DFT results

According to PBE+D3(BJ), RbNaO6 (I222) (remark: doubtful: it includes the strain energy of another functional's geometry) has an enthalpy of mixing ΔH_mix from the I4/mcm end members NaO3 and RbO3 of 9.574 meV/atom.